{"compound": "amorphous InGaZnO4", "system": "O atom (bonded to 2 In, 1 Ga and 1 Zn; 2.99 Å from the defect) at an O vacancy holding two H (charge +2; as one H on metal and a hydroxyl; the missing O was bonded to 3 In and 1 Zn; nearest metals Zn at 1.7 Å, In at 2.2 Å, In at 2.3 Å, In at 2.5 Å and Zn at 3.0 Å)", "method": "r2SCAN", "remark": "such values missed their lab check; a learned potential made the glass", "C_Q(¹⁷O) [MHz]": 3.01, "electric field gradient asymmetry parameter": 0.20}